Calculated properties

revPBE0+SOC run on ScYLa2O6 [P-6m2] finished: calculated band gap = 3.8 eV